crystal  space group  method  calculated band gap [eV]
WMo3  P4/mmm  DFT (PBE)  0.00